Calculated properties

Lu3Sc3TaO12 in R3, #146
functional: HSE
volume: 12.1 Å3/atom

Ta4Ga2CN in P-3m1, #164
functional: GGA-PBEsol
mean density of states in a window of roughly ±0.2 eV centred on EF: 0.449 states/eV per atom

ordered Hg0.5Cd0.25Zn0.25O in I-42m, #121
functional: PET-OMat-S (machine-learned potential)
remark: doubtful: the cell is unstable against strain in DFT
single-crystal elastic constant C44: 20.67 GPa
Poisson's ratio from the Hill-averaged bulk and shear moduli: 0.415
polycrystalline P-wave velocity: 3.760 km/s
polycrystalline shear wave velocity: 1.435 km/s
Debye temperature from elastic constants: 190.4 K

La2PdCu3 in Pmm2, #25
functional: PET-OMat-S (machine-learned potential)
polycrystalline shear modulus in the Voigt-Reuss-Hill approximation: 15.61 GPa
VRH-averaged elastic modulus E: 43.64 GPa
Poisson's ratio from the Hill-averaged bulk and shear moduli: 0.398
polycrystalline P-wave velocity: 3.512 km/s
polycrystalline shear wave velocity: 1.448 km/s
Debye temperature from elastic constants: 175.8 K